Simulation summary

2H-tungsten(IV) sulfide in P6₃/mmc, arsenic on the tungsten site | HSE06 | distance from the As atom to its nearest neighbour, S (charge 0): 2.38 Å | displacement of the As atom from the lattice site (charge 0): 0.39 Å | distance from the As atom to its nearest neighbour, S (charge -1): 2.37 Å | displacement of the As atom from the lattice site (charge -1): 0.39 Å
molybdenite (molybdenum(IV) sulfide) in P6₃/mmc, arsenic interstitial | DD-RSH-CAM | distance from the As atom to its nearest neighbour, S (charge +3): 2.46 Å | distance from the As atom to its nearest neighbour, S (charge +2): 2.46 Å | distance from the As atom to its nearest neighbour, S (charge +1): 2.47 Å | distance from the As atom to its nearest neighbour, S (charge -1): 2.05 Å
zinc blende cadmium(II) sulfide, arsenic on the sulfur site | r²SCAN (remark: this charge state isn't settled) | distance from the As atom to its nearest neighbour, S (charge +1): 2.36 Å | displacement of the As atom from the lattice site (charge +1): 0.71 Å